PET-OMat-S (machine-learned potential) run on CrMoC2 (space group P-3m1), neutral antisite Mo on the Cr sublattice, 36-site supercell, all Δμ = 0 relative to the elemental phases finished: E_form = 0.04 eV
r²SCAN run on ZnHg2TeS2 (space group Cm), neutral antisite Te on the Zn sublattice, 30-site supercell, all Δμ = 0 relative to the elemental phases finished: E_form = 3.21 eV
SevenNet-0 (machine-learned potential) run on Li2TaNbO6 (space group R3), neutral Nb-on-Li antisite (site 1 of 2), 40-atom cell, from the pure elements finished: E_form = 2.24 eV
rSCAN run on Li15Si4 (space group I-43d), neutral missing Li atom (12-fold site), lithium-rich, 38 atoms/cell (remark: doubtful: it includes the strain energy of another functional's geometry) finished: E_form = 1.62 eV
rev-vdW-DF2 run on Pb2AlNbO6 (space group Pm), neutral H interstitial, 30-atom cell, from the pure elements (remark: doubtful: it includes the strain energy of another functional's geometry) finished: E_form = 1.32 eV
r2SCAN+D3(BJ) run on rhombohedral Sb2Se3, neutral missing Sb atom, selenium-rich, 35 atoms/cell (remark: doubtful: it includes the strain energy of another functional's geometry) finished: E_form = 0.82 eV
MACE-MPA-0 (machine-learned potential) run on LuCu4Al8 (space group Immm), neutral Lu-on-Cu antisite, 26-atom cell, from the pure elements finished: E_form = 2.09 eV
SCAN run on ordered Hf0.5Ti0.5O2 (space group Pmc21), neutral missing Hf atom, 24-site supercell, all Δμ = 0 relative to the elemental phases (remark: doubtful: it includes the strain energy of another functional's geometry) finished: E_form = 16.60 eV
rev-vdW-DF2 run on CrWTe4 (space group P-6m2), neutral Te self-interstitial, 24-site supercell, all Δμ = 0 relative to the elemental phases finished: E_form = 1.54 eV
GGA-PBEsol run on Heusler Ru2AlTi (space group Fm-3m), neutral missing Ti atom, 32-site supercell, all Δμ = 0 relative to the elemental phases finished: E_form = 4.73 eV
r²SCAN run on A15 OsMo3 (space group Pm-3n), neutral missing Os atom, molybdenum-rich, 32 atoms/cell finished: E_form = 3.37 eV
GGA-PBE run on GaSb (space group P3m1), neutral missing Sb atom, antimony-rich, 36 atoms/cell (remark: doubtful: it includes the strain energy of another functional's geometry) finished: E_form = 2.03 eV
PET-OMat-S (machine-learned potential) run on alpha-Ta2C (space group P-3m1), neutral missing C atom, carbon-rich, 27 atoms/cell finished: E_form = 2.82 eV
MACE-MPA-0+D3(BJ) (machine-learned potential) run on MoSSe (space group P3m1), neutral missing S atom (site 2 of 4), 36-site supercell, all Δμ = 0 relative to the elemental phases finished: E_form = 3.10 eV
GGA-PBEsol run on HfMoCN (space group P3m1), neutral Hf-on-Mo antisite, 36-atom cell, from the pure elements finished: E_form = -0.18 eV
RPBE run on TiBaO3 (space group Amm2), neutral missing Ti atom, 30-site supercell, all Δμ = 0 relative to the elemental phases (remark: doubtful: it includes the strain energy of another functional's geometry) finished: E_form = 13.80 eV